compound	symmetry	case	method	remark	γ_surf [J m⁻²]
TiPdAu	I4mm	(110) surface, 9.4 Å film	HSE06 hybrid DFT	doubtful: it includes the strain energy of another functional's geometry	1.6
CsRb₂LaF₆(010) slab	C2/m, No. 12	10.5 Å thick layer	r2SCAN meta-GGA	-	0.2